Calculated properties

Crystal, Symmetry, Case, Method, Remark, Work function [eV]
HfNi2Si2 (100), P4/nmm, thickness t = 5.5 Å, DFT-LDA, -, 4.83
ordered Mg0.8Zn0.2In (101), P4/mmm, thickness t = 9.4 Å, DFT-LDA, -, 3.73
Nb2NiGe2 (100), C2/m, thickness t = 17.1 Å, HSE12s, -, 4.28
TaPd2Cu (110), P4/mmm, thickness t = 4.0 Å, r2SCAN meta-GGA, -, 4.50
Sc4AgIn2Ga (10-10), R-3m, thickness t = 4.2 Å, WC, -, 3.17
CrIrAl2, Fm-3m, "(110) surface, 8.5 Å film", DFT (PBEsol), -, 4.81
Sc2SbSe (11-20), P-6m2, thickness t = 9.8 Å, HSE06 hybrid DFT, -, 3.82
Nb4Ru5Zn, P4/mmm, "(110) surface, 6.7 Å film", vdW-DF2, -, 4.79
SrAu2Ga2Sn, P-3m1, "(11-20) surface, 4.5 Å film", HSE12s, -, 3.93
Nb2RhCo2, P4/mbm, "(100) surface, 10.1 Å film", DFT (PBEsol), -, 4.16
RuNi2Cu2 (0001), R-3m, thickness t = 10.2 Å, r2SCAN meta-GGA, -, 4.60
CaSb (10-10), P63/mmc, thickness t = 16.4 Å, revTPSS, doubtful, 2.90